At the r2SCAN molecular dynamics level, the O recoil in magnesia (Fm-3m, #225) (184-atom cell, T = 0 K, struck atom bound to 6 Mg atoms, initial momentum tilted about 3° from [110] and 44° from the direction of a bonding partner, O atom 3.0 Å forward along the recoil axis at a lateral offset of 0.2 Å) shows a maximum PKA displacement at a recoil energy of 11.9 eV of 1.35 Å, a maximum PKA displacement at a recoil energy of 17.2 eV of 1.88 Å, a maximum PKA displacement at a recoil energy of 18.8 eV of 2.23 Å and a maximum PKA displacement at a recoil energy of 20.6 eV of 2.98 Å.

At the scalar-relativistic ωB97M-V level, a pair of neutral Rh and Ta atoms in vacuum (lowest-energy state found, with respect to the isolated atoms) (remark: not checked against measurements) shows an interaction energy at a separation of 0.35 Å of 10879.6 eV, an interaction energy at a separation of 0.4 Å of 7435.5 eV, an interaction energy at a separation of 0.45 Å of 5163.5 eV, an interaction energy at a separation of 0.5 Å of 3627.6 eV, an interaction energy at a separation of 0.6 Å of 1929.7 eV and an interaction energy at a separation of 0.7 Å of 1095.8 eV.

According to PW6B95-D3(BJ)//ωB97X-D3(BJ), the gas-phase protolysis TiCl4 + N2H4 → Ti(NH2NH)Cl3 + HCl (remark: the same calculation in ωB97M-V missed its lab check on transition metals' reaction enthalpies) has a 298 K reaction enthalpy of 0.9 kJ mol⁻¹.

At the r2SCAN with HSE06 band edges level, Cr on Hf's site in HfZrO4 (P-1) (an ordered alloy) (remark: less sure for a partly filled d or f shell; the host's gap may be too narrow; this method missed its lab check) shows a (2−/1−) thermodynamic transition level above the valence band edge of 4.68 eV and a (2−/1−) thermodynamic transition level below the conduction band edge of 0.70 eV.

At the rev-vdW-DF2 level, Si(OEt)4 adsorbed on bare CoSi2(111), ending in a Si-Co-Si trilayer (adsorbed as the whole molecule, 0.91 per square nanometre) shows a d_min(Si_ads-Co_surf) of 2.33 Å.

According to ωB97M-V//ωB97X-D3(BJ), the gas-phase fragmentation [Pt(OAc)]⁺ → Pt⁺ + OAc (remark: not checked against measurements; includes a large, rough spin-orbit shift) has a D(0 K) of 3.66 eV.

According to r2SCAN-D4//ωB97X-D3(BJ), the gas-phase dissociative ionization e⁻ + As(NH2)3 → As(NH2)2⁺ + NH2 + 2 e⁻ (remark: not checked against measurements) has a thermochemical reaction threshold ΔE(0 K) of 9.18 eV.

According to r2SCAN+rVV10//rev-vdW-DF2, the reaction Ir(C2H4)2(Cp)* → Ir(C2H4)(Cp)* + C2H4* on Al/Ir-terminated IrAl(110) (remark: this method puts whole depositions too far uphill) has a ΔEr (each adsorbed species calculated separately) of -2.63 eV.

According to HSE06 on r2SCAN+rVV10 geometries, layered hexagonal (held flat) ZnO with Mg on 4.17% of the cation sites (stress-free, one quasi-random Zn46Mg2O48 cell) (remark: not checked against measurements) has an energy difference from the wurtzite phase, E − E_wurtzite of 123.8 meV per formula unit.

At the r2SCAN + Landauer transport level, the asymmetric 90° grain boundary (-2 -2 1)/(1 2 -2) in C49 ZrSi2 (remark: this method missed its lab check on pure metals' clean boundaries; nearly the same lattice carries on across it, as at a twin) shows an ASR (area-specific resistance) of 2.91 fΩ m², a mean electron reflectivity seen from the (-2 -2 1) grain of 46.9 %, a mean electron reflectivity seen from the (1 2 -2) grain of 52.4 % and a G/A (Landauer) of 0.1705 ×10¹⁵ S/m².

According to PBE0-D3(BJ) on r2SCAN+rVV10 geometries, one triplet O2 molecule in hydrogenated a-SiCN containing 21 atom % H (Si46N32C26H28 supercell) (at the limiting constriction of one cell, ringed by 11 Si, 7 C and 4 N atoms, centre 1.83 Å from the nearest atom of the unperturbed matrix, nearest contact O–H at 1.95 Å) (remark: not checked against measurements; the glass is a bond-switching model; the search can miss sites where the gas takes an electron or reacts; for the intact gas, which may also react with the glass) has a permeation barrier (highest point on the lowest-barrier path through the glass, relative to the free gas) of 0.42 eV and a migration barrier from the lowest-energy site to the highest saddle point on the most favorable path through the glass of 0.61 eV.

According to transition-state theory on RPBE//r2SCAN+rVV10, the etch step (*O)2Si(OH)2 + H2O(g) → (*O)Si(OH)3 + *OH (H2O breaking the Si-O back bond) on a-SiO2 with 4.1 OH/nm² (initial first coordination shell of one Si: four O neighbors at 1.60, 1.63, 1.64, 1.64 Å, in-plane cell area 1.45 nm²) (remark: r2SCAN+rVV10 missed its lab check on barriers; a higher saddle may lie on the way; one patch of a glass that a learned potential made; one site of one small amorphous model; the surface is metastable, as it has a lower form) has a lg(r/s⁻¹) per free surface site at 25 °C, starting from the gas at a pressure of 1 Torr of -18.0, a lg(r/s⁻¹) per free surface site at 250 °C, starting from the gas at a pressure of 1 Torr of -9.5 and a lg(r/s⁻¹) per free surface site at 600 °C, starting from the gas at a pressure of 1 Torr of -4.9.

At the HSE06 level, H at the position of one O atom in amorphous HfO2 between Pt(111) electrodes (interface #1, 1.9 Å from the electrode's outermost atomic layer, first shell of 2 Hf and 1 Pt, 9.9×10¹³/cm²) (remark: one site in one model; the defect moves or rebonds away from this site; run without spin) shows a defect-to-electrode electron transfer (Bader charge analysis) of 1.41 and a Bader partial charge of H of 0.55 e.

According to PBEsol, the band of the scissor of CH2 bonded to C and Si (one mode per cell) at the reacting site after the step Si-H* + Si(nPr)Cl3 → Si-Si(nPr)Cl2* + HCl on H-saturated Si(100)-2×1 (two H per dimer, one on each Si) (simulation cell of 1.2 nm²) (remark: not checked against measurements; the product may have lower forms; rough, from few k-points) has an IR intensity per cell summed over both in-plane directions of 3.0 km/mol.

According to r2SCAN-D4/SMD//B3LYP-D4, the aqueous cleavage of the Si-Si bond of Si(SiH3)F2-SiH3 (a cluster model of silicon) by H2F3⁻ (3 further explicit waters, etchant at 1 mol/L, associative path) (remark: this method missed its lab check) has a G(reactant complex) − G(separated reactants) at 25 °C of 15.6 kJ mol⁻¹, a ΔG of the first intermediate (adduct) vs. separated reactants at 25 °C of -7.4 kJ mol⁻¹, a free energy of intermediate 2, with the bond cleaved and a new group on the centre, relative to the isolated reactants at 25 °C of 55.4 kJ mol⁻¹, a TS3 free energy relative to infinitely separated reactants (Si–F bond-forming step with 3 H transfers, T = 25 °C) of 47.4 kJ mol⁻¹ and a relative free energy of the product complex (PC) at 25 °C, with the sum of the isolated reactants set to zero of -127.5 kJ mol⁻¹.

At the PBEsol level, Co-for-Al substitution at the Σ5 (310)[001] symmetric tilt grain boundary in NiAl of CsCl type (solute coverage of one atom per 0.78 nm²) (remark: not checked against measurements) shows a Rice-Wang strengthening energy per solute atom (positive = strengthening, negative = embrittling), solute in its most stable site on either fracture surface of 0.62 eV.

At the HISS level, near-interfacial nitrogen vacancy in the SiO2/GaN(1-100) system (6.2-Å depth into GaN relative to interface 2, bonded to 4 Ga atoms) (remark: one site in one model; shallow levels aren't counted) shows a thermodynamically stable charge state for EF at the GaN valence band maximum of 3 e and a stable charge state for the Fermi level at the GaN conduction band minimum of -1 e.

According to ωB97M-V/C-PCM//B3LYP-D4, Cl⁻ attack on a WO2(OH)-OWO2OH cluster representing WO3 with W–O bond rupture in aqueous medium (1 M etchant, 3 more waters treated explicitly, bond from the metal to the incoming group forms first) (remark: this method missed its lab check; the change with temperature is unreliable; the metal has fewer neighbors than in many solids, so may react far more easily than its film; the metal may hold too few waters; ωB97M-V's barriers on metals are below measured ones; forms with a further bridge, which can be much lower, were left out) has a log10 of the reaction rate per bond in 1/s from the Eyring equation at 80 °C with 1 M etchant of 4.8.

At the optB86b-vdW level, a 5-layer stack of WSe2 in AbA CaC BcB CbC BcB stacking (stacking sequence read from the bottom up, capital letters denote anions) (remark: not checked against measurements) shows a ΔV (electrostatic potential averaged over atomic sites, layer 2 − layer 1, counted from the bottom) of 58.5 mV, a ΔV (electrostatic potential averaged over atomic sites, layer 3 − layer 2, counted from the bottom) of 50.1 mV, a ΔV (electrostatic potential averaged over atomic sites, layer 4 − layer 3, counted from the bottom) of 0.5 mV and a ΔV (electrostatic potential averaged over atomic sites, layer 5 − layer 4, counted from the bottom) of -8.8 mV.

At the ωB97M-V//ωB97X-D3(BJ) level, the gas-phase reaction Zr(N(CH3)2)4 + Si(OH)(NH2)3 → Zr(OSi(NH2)3)(N(CH3)2)3 + HN(CH3)2 (second reactant: a molecular model of a silanol on nitride; surface modeled: silicon nitride) (remark: not checked against measurements; the new group bends back onto the metal, which a surface may not allow) shows a 298 K reaction enthalpy of -93.1 kJ mol⁻¹, a molar Gibbs energy change on reaction at 100 °C and a pressure of 1 bar of -83.1 kJ mol⁻¹, a molar Gibbs energy change on reaction at 200 °C and a pressure of 1 bar of -80.4 kJ mol⁻¹, a molar Gibbs energy change on reaction at 300 °C and a pressure of 1 bar of -77.6 kJ mol⁻¹ and a molar Gibbs energy change on reaction at 400 °C and a pressure of 1 bar of -74.8 kJ mol⁻¹.

According to PBEsol ΔSCF on r2SCAN+rVV10 geometries, a Cl atom (bonded to Si, and to Ir of the surface) of intact adsorbed SiMe3Cl on Ir(111)-(2×2)-O (θ = 1/4, fcc sites) (surface coverage 0.98 nm⁻²) (remark: not checked against measurements; at best metastable, as a reacted form is lower) has a core-level Cl 2p3/2 binding-energy shift (relative to Cl bonded to Si in gaseous SiMe3Cl, after adding the adsorbate-free surface's work function) of -0.39 eV.

At the harmonic transition-state theory on r2SCAN+rVV10//rev-vdW-DF2 level, cleavage of nitrogen from surface-bound CH2N, with CH2 and N both staying adsorbed, on TaSi2(10-12) terminated by silicon (remark: the same calculation in rev-vdW-DF2 missed its lab check on barriers; the surface itself rearranges) shows a log₁₀ of the forward rate constant kf (s⁻¹) at 200 °C of 3.8, a log₁₀ of the forward rate constant kf (s⁻¹) at 300 °C of 5.4, a log₁₀ of the forward rate constant kf (s⁻¹) at 400 °C of 6.6 and a log10 kb (s⁻¹ per site, unit coverages) at 300 °C of -0.4.

According to a collision-limit estimate on PBE0-D3(BJ), the gas-phase reaction SiF3(iPr-amd) → SiF3 + iPr-amd (iPr-amd: N,N'-diisopropylacetamidinato) (remark: not checked against measurements) has a log₁₀ of the upper-bound high-pressure-limit rate coefficient in s⁻¹ at 200 °C of -29.1, a log₁₀ of the upper-bound high-pressure-limit rate coefficient in s⁻¹ at 300 °C of -20.4 and a log₁₀ of the upper-bound high-pressure-limit rate coefficient in s⁻¹ at 400 °C of -14.4.

At the ωB97M-V//ωB97X-D3(BJ) level, gaseous SiF2(NHMe) (name: difluoro(methylamido)silicon) (remark: not checked against measurements) shows a vertical ionization energy of 8.45 eV, an adiabatic ionization energy (AIE) of 7.18 eV, a vertical electron affinity (VEA) of 0.95 eV, an adiabatic electron affinity (AEA) of 1.83 eV and a vertical detachment energy (VDE) of the anion of 2.61 eV.

According to LAK on r2SCAN geometries, an O atom (bonded to 1 In and 3 Ga; to 1 In and 2 Ga without the defect; 3.31 Å from the defect) at interstitial H (charge -1; as H on metal; nearest metals Ga at 1.6 Å, Ga at 2.9 Å, Ga at 3.1 Å, In at 3.2 Å and In at 3.2 Å) in amorphous oxide with a metal composition of In:Ga:Zn = 1:4:1 (remark: such values missed their lab check; a learned potential made the glass; usually not the lowest form at this charge; includes a lasting rearrangement of the glass) has a ¹⁷O quadrupolar coupling constant C_Q of 2.68 MHz.

According to r2SCAN+rVV10, polar orthorhombic (Pca21) Hf0.5Zr0.5O2 with uncompensated vacancies on 1.56% of the O sites ((111) film at +2% biaxial strain, one quasi-random Hf16Zr16O63 cell, single domain, axis 1 the long one and 3 along the polarization as counted from fluorite) has a clamped-ion piezoelectric constant e33 of 0.64 C m⁻², an e33^int of -2.25 C m⁻² and a clamped-ion elastic stiffness constant c33 of 414 GPa.

According to transition-state theory on r2SCAN+rVV10, the reaction [C4H10O3P]* + Mo(cht)(CO)3 → [C4H10O3P]Mo(cht)(CO)2* + CO (Mo(cht)(CO)3 = tricarbonyl(cycloheptatriene)molybdenum) at a full inhibitor layer of butylphosphonic acid (bound by BuPO3H2 → PC4H10O3* + ½ H2; 5.6 per nm²), less one molecule per cell, on bare TiN(100) slab (surface cell area 1.78 nm², p = 10 Pa) (remark: not checked against measurements; a higher saddle may lie on the way; a spectator ligand has slipped on or left its metal; with estimated vibrations) has a log kb (base 10, backward reaction, s⁻¹) at 250 °C of 9.8 and a log10 of the fraction of impinging molecules that react at 250 °C of -34.7.

At the HSE06 level, 3.12 cat.% La + 3.12 cat.% Al co-doped tetragonal HfO2 (P42/nmc) with compensating O vacancies on 1.56% of O sites (fully relaxed, single Hf30LaAlO63 SQS) (remark: the same calculation in r2SCAN+rVV10 missed its lab check; the tetragonal cell is distorted, and is tetragonal only on average) shows an average clamped static dielectric constant of 27.4, a smallest eigenvalue of the static εr tensor at zero strain change of 23.8, an intermediate principal clamped static permittivity ε^S of 25.4 and a maximum principal value of the clamped static dielectric tensor (constant strain) of 33.1.

At the r²SCAN level, interstitial O at the coincidence interface of C54 TiSi2(001) with Si-terminated 3C-SiC(111) (most stable interstitial site, one solute atom per 0.59 nm², matched at 3:7 surface cells, rotated by 10.7°, SiC strained by 1.6% and 1%, with a the shortest axis and c the longest) (remark: not checked against measurements; an idealized interface, with no sites tried inside the SiC) shows an E_segr vs interstitial solute in bulk TiSi2 (<0 = bound) of -2.46 eV.

According to PBE0-D3(BJ)//ωB97X-D3(BJ), the gas-phase dissociative ionization e⁻ + PH2(OMe) → PH2 + OCH3⁺ (rearranged) + 2 e⁻ (remark: not checked against measurements) has a thermochemical reaction threshold ΔE(0 K) of 10.53 eV.

At the scalar-relativistic PBE0 level, a pair of neutral Br and I atoms in vacuum (head-on impact, CM-frame energies, lowest electronic state obtained) (remark: not checked against measurements) shows a minimum interatomic separation R_min in a collision at 1000 eV of 0.685 Å and a minimum interatomic separation R_min in a collision at 3000 eV of 0.4805 Å.

At the HISS + transition-state theory with r2SCAN prefactors level, amorphous indium gallium zinc oxide (In:Ga:Zn = 1:1:2 in atomic ratio) with interstitial hydrogen (structure 3, 162 atoms per cell) (remark: a learned potential made the glass; the activation energy is too high, to judge by measurements; the highest saddle's energy is only estimated) shows a log10 of the defect diffusion coefficient in cm²/s for charge state +1 at 100 °C of -16.7, a log10 of the defect diffusion coefficient in cm²/s for charge state +1 at 200 °C of -13.5, a log10 of the defect diffusion coefficient in cm²/s for charge state +1 at 300 °C of -11.4 and a log10 of the defect diffusion coefficient in cm²/s for charge state +1 at 400 °C of -10.0.